First-principles data

When the Th3UC4(010) surface in Cmmm is calculated with GGA-PBEsol, the surface energy is 0.98 J/m².

When the TiNi2Si2(116) surface in I4/mmm is calculated with r²SCAN, the surface energy is 1.91 J/m².

We ran r²SCAN on the (100) surface of TaCr2 in Fd-3m (no spin) and found that its surface energy is 3.63 J/m².

We ran r²SCAN+rVV10 on the (312) surface of Tl4TiO4 in P42/n and found that its surface energy is 0.36 J/m².

We ran r²SCAN on the (10-11) surface of BeWO4 in P6422 and found that its surface energy is 0.61 J/m².

We ran r²SCAN+rVV10 on the (001) surface of Cs3BiO in Cm and found that its surface energy is 0.27 J/m².

We ran r²SCAN on the (011) surface of K2GdBr5 in Pnma and found that its surface energy is 0.16 J/m².

When the Ba3Ge(PF6)8(101) surface in C2 is calculated with r²SCAN+rVV10, the surface energy is 0.10 J/m².

We ran r²SCAN on the (110) surface of Fe3PtN in Pm-3m and found that its surface energy is 2.01 J/m².

When the SmCo2Si2(116) surface in I4/mmm (without spin polarization) is calculated with r²SCAN, the surface energy is 1.93 J/m².

When the SrCaHf2O6(110) surface in P42/nmc is calculated with r²SCAN+rVV10, the surface energy is 1.69 J/m².

We ran r²SCAN on the (101) facet of FeGe16Si6O44(PO4) in P1 (remark: may be polar) and found that its surface energy is 1.25 J/m².